DFT results

DFT (PBEsol) run on CdIn2Se4 (I-42m), -2.4% (001) biaxial strain finished: V/N = 27.4 Å³ per atom
rVV10 run on VHfTaC3 (P-3m1) finished: N(E) within ~0.4 eV of EF = 0.346 states/eV per atom
DFT (PBE) run on PtNi2TeO6 (R3), uniaxial [11-20] strain of -2.4%, laterally clamped finished: max. atomic spin moment ms = 1.543 μB, elastic strain energy = 5.196 meV/atom, stress along the uniaxial loading direction (positive for tension) = -5.676 GPa
PET-OMat-S (machine-learned potential) run on Hg2SnS3 (P-3m1) finished: enthalpy of formation = -0.13 eV atom⁻¹
r2SCAN meta-GGA run on In3AlP4 (P-43m), +1.2% biaxial strain in the (001) plane finished: lowest optical phonon frequency at Γ (imaginary shown as negative) = 70.98 cm^-1, mean high-frequency relative permittivity = 8.996
MACE-MPA-0 (machine-learned potential) run on Cu2Co3Ni3 (P4mm) finished: enthalpy of formation = 0.08 eV atom⁻¹
revPBE+D3 run on CsPbI2Br (Pmmm), Pmmm prior to relaxation finished: enthalpy of formation = -1.43 eV atom⁻¹
DFT (PBE) run on W2CoNi (P4/mmm) (remark: not the ground state) finished: N(E) within ~0.2 eV of EF = 1.184 states/eV per atom, spin polarization around the Fermi energy = 1.03 %, max. atomic spin moment ms = 0.501 μB
DFT (PBEsol) run on NaLaZr2O6 (I-42m) finished: V/N = 13.3 Å³ per atom
MACE-MPA-0 (machine-learned potential) run on GePbC (P3m1) finished: elastic stiffness coefficient c44 = 2.82 GPa
MS2 run on SnSSe, isolated sheet finished: theoretical band-gap energy = 1.38 eV
revPBE run on Ta3SnS6 (P63/mcm), -3% (0001) biaxial strain finished: N(E) within ~0.4 eV of EF = 0.278 states/eV per atom
DFT (PBE) run on Sn3SiGe4 (Cm), -0.5% (001) biaxial strain finished: elastic strain energy = 0.498 meV/atom, mean biaxial stress (tension positive) = -0.495 GPa
DFT (PBEsol) run on TiSn3S8 (R-3m) finished: hole effective mass (harmonic mean over directions) = 0.935 m_e
DFT (PBEsol) run on K2Sr3La2O7 (Immm), under uniaxial strain of +1.2% in the [100] direction finished: lattice constant a = 3.804 Å, lattice parameter b = 4.954 Å, lattice parameter c = 27.05 Å, ρ = 4.763 g/cm^3, mean nearest-neighbour distance = 2.406 Å, shortest O–neighbor distance in the first coordination shell = 2.296 Å
DFT (PBEsol) run on GaS, isolated sheet (remark: doubtful) finished: hole effective mass (harmonic mean over directions) = 3.188 m_e